DFT results

Task: estimate the r2SCAN ΔSCF on r2SCAN+rVV10 geometries result for a C atom (in C6H18N3Zr; bonded to 3 H and N; one of 6 alike) of the adsorbed product of the step O-H* + Zr(NMe2)4 → O-Zr(NMe2)3* + HNMe2 on hydroxylated monoclinic ZrO2(001), with 7.5 bridging OH per nm² (coverage 0.93 per nm²) (remark: not checked against measurements; the product may have lower forms).
Answer: shift in C 1s binding energy from C bonded to 3 H and N in gas-phase Zr(NMe2)4 (mean over 8 atoms) -0.46 eV, initial-state part of the C 1s shift (relative to C bonded to 3 H and N in gaseous Zr(NMe2)4, a mean over 8 such atoms) 0.54 eV and ΔE_FS(C 1s) relative to C bonded to 3 H and N in gaseous Zr(NMe2)4, averaged over 8 such atoms -1.00 eV